{"compound": "Ag1 Cu2 Ir1", "space_group": "P4/mmm, #123", "system": "at 5 GPa", "method": "LDA", "calculated bandgap [eV]": 0.00}